Calculated properties

the aqueous oxidation of the Si-B bond of SiH2(OH)-BH3⁻ (a cluster model of boron-doped silicon) by H2O2 with HF (3 further explicit waters, etchant at 1 mol/L, its parts already together, one-step oxidation) was studied in ωB97M-V/SMD//B3LYP-D4 (remark: this method missed its lab check; probably too high, as this functional overestimates saddles with a long O-O bond), where its Gibbs free energy of activation from the separated reactants, Si–O and B–O forming, Si–B and O–O breaking, H transferred, T = 25 °C equals 133.8 kJ mol⁻¹.
Within ωB97M-V/C-PCM//B3LYP-D4, the aqueous oxidation of the Si-H bond of SiH(GeH3)2-H (a cluster model of SiGe) by peracetic acid (3 further explicit waters, etchant at 1 mol/L, one-step oxidation) (remark: this method missed its lab check) is found to have a ΔG_TS relative to separated reactants, Si-O formation, H-O formation, Si-H scission, O-O scission and H transfer, 25 °C of 152.7 kJ mol⁻¹.
Within ωB97M-V/C-PCM//B3LYP-D4, aqueous H2O2–HF oxidation of the Ge–H bond of Ge(GeH3)3–H as a molecular model of germanium (3 further explicit waters, etchant at 1 mol/L, its parts already together, one-step oxidation) (remark: this method missed its lab check; probably too high, as this functional overestimates saddles with a long O-O bond) is found to have a ΔG_TS relative to separated reactants, Ge-O formation, H-O formation, Ge-H scission, O-O scission and H transfer, 25 °C of 155.9 kJ mol⁻¹.